DFT results

DFT (r2SCAN) run on hexagonal RuRe2N (space group P-6m2, hexagonal), rich: N finished: γ (most stable face and termination, N-rich limit) = 1.08 J/m², Φ (lowest-energy face, lowest-energy termination, N-rich limit) = 6.90 eV
DFT (r2SCAN) run on hexagonal Sn4Zr5 (space group P63/mcm, hexagonal) finished: atomic volume = 22.4 A^3/atom